First-principles data

Cr2NiRh6 (space group C2/m) / r2SCAN / Cr 3d PDOS at EF (states/eV/Cr atom) 0.86 / Ni 3d PDOS at EF (states/eV/Ni atom) 1.03 / Rh 4d PDOS at EF (states/eV/Rh atom) 0.81